First-principles data

Formula & Space group & System & Theory & Remark & Result \\
\hline
CoIr₅ & P6̄2m, no. 189 & (101̄0) face, 4.0 Å thick & PBEsol+SOC & not the ground state & electronic density of states near the Fermi level (within about 0.2 eV) 1.480 states/eV per atom; largest atomic spin magnetic moment 1.645 μ_B; largest magnitude of the atomic orbital moment μL 0.037 μ_B \\
As₂Au₄Ba & C2/m, no. 12 & (100) face, 8.0 Å thick & DFT (PBEsol) & - & electronic density of states near the Fermi level (within about 0.2 eV) 0.237 states/eV per atom \\
Mn3Co2 & C2/m & (100) surface, 8.2 Å film & DFT (PBEsol) & doubtful & electronic density of states near the Fermi level (within about 0.2 eV) 1.679 states/eV per atom \\
Ge₂SiTi₃Zr₃ & P6̄2m, no. 189 & (101̄0) face, 12.1 Å thick & HISS & - & electronic density of states near the Fermi level (within about 0.2 eV) 0.479 states/eV per atom \\
CaCoSb2 & - & (101) film, about 8 Å thick (on the ordered crystal's own axes), with P for the outermost Sb & DFT (PBEsol) & - & electronic density of states near the Fermi level (within about 0.2 eV) 0.543 states/eV per atom \\
AgBa₂In₂ & C2/m, no. 12 & (010) face, 7.8 Å thick & hybrid DFT (HSE06) & - & electronic density of states near the Fermi level (within about 0.2 eV) 0.538 states/eV per atom \\
MgGa2Al2 & I4/mmm & (100) surface, 4.1 Å film & r2SCAN+SOC & doubtful & electronic density of states near the Fermi level (within about 0.2 eV) 0.343 states/eV per atom \\
RuTa₅ & Cmmm, no. 65 & (010) face, 20.5 Å thick & vdW-DF2 & - & electronic density of states near the Fermi level (within about 0.2 eV) 0.892 states/eV per atom \\
HfNb₂Sn & P2₁/m, no. 11 & (010) face, 5.4 Å thick & r2SCAN+D3(BJ)+SOC & - & electronic density of states near the Fermi level (within about 0.2 eV) 1.093 states/eV per atom \\
Ir₂Pt & Cmcm, no. 63 & - & vdW-DF & - & electronic density of states near the Fermi level (within about 0.2 eV) 1.203 states/eV per atom \\
PdSc₆Si₂ & P6̄2m, no. 189 & (101̄0) face, 6.3 Å thick & DFT (r2SCAN) & - & electronic density of states near the Fermi level (within about 0.2 eV) 1.002 states/eV per atom \\
Ru₄TaTi₃ & P4/mmm, no. 123 & (110) face, 8.7 Å thick & hybrid DFT (HSE06) & - & electronic density of states near the Fermi level (within about 0.2 eV) 0.482 states/eV per atom \\
CuMg₄Pt₅ & P4/mmm, no. 123 & (101) face, 11.6 Å thick & DFT (PBEsol) & doubtful & electronic density of states near the Fermi level (within about 0.2 eV) 0.359 states/eV per atom \\
ScSe₄Te & C2/m, no. 12 & 2D sheet, layer number N = 1 & rVV10 & - & electronic density of states near the Fermi level (within about 0.2 eV) 0.624 states/eV per atom \\
Nb₅Se₄ & I4/m, no. 87 & (101) face, 12.9 Å thick & DFT (PBEsol) & - & electronic density of states near the Fermi level (within about 0.2 eV) 0.625 states/eV per atom \\
TaW3 & Immm & - & rMS-RPBEl & - & electronic density of states near the Fermi level (within about 0.2 eV) 0.367 states/eV per atom; Fermi-surface average of vF 7.866 10⁵ m/s \\
Mo₃Nb₂W₂ & C2/m, no. 12 & (001) face, 14.1 Å thick & hybrid DFT (HSE06) & - & electronic density of states near the Fermi level (within about 0.2 eV) 0.556 states/eV per atom \\
MgScY₂ & P4mm, no. 99 & (110) face, 12.4 Å thick & r2SCAN+D3(BJ)-ATM & - & electronic density of states near the Fermi level (within about 0.2 eV) 1.554 states/eV per atom \\
Pd3AsSe & C2/m & - & DFT-LDA & - & electronic density of states near the Fermi level (within about 0.2 eV) 0.582 states/eV per atom \\
AlCo₂Si & P4/mmm, no. 123 & - & r2SCAN+SOC & - & electronic density of states near the Fermi level (within about 0.2 eV) 0.428 states/eV per atom \\
Ag₄Zr & - & (110)-cut slab, approximately 14 Å thick, {210} in cubic notation, with gold replacing the outermost silver & DFT (r2SCAN) & - & electronic density of states near the Fermi level (within about 0.2 eV) 0.389 states/eV per atom \\
Ge₂NiSr & Cmcm, no. 63 & (001) face, 8.3 Å thick & DFT (PBEsol) & - & electronic density of states near the Fermi level (within about 0.2 eV) 0.648 states/eV per atom \\
AgLaYZn & P4mm, no. 99 & (110) face, 5.1 Å thick & DFT (r2SCAN) & - & electronic density of states near the Fermi level (within about 0.2 eV) 1.225 states/eV per atom \\
Ni₃Pd & R3̄m, no. 166 & (112̄0) face, 5.1 Å thick & DFT (PBEsol) & - & electronic density of states near the Fermi level (within about 0.2 eV) 1.868 states/eV per atom; spin polarisation in the vicinity of the Fermi level -83.41 %; largest atomic spin magnetic moment 0.859 μ_B \\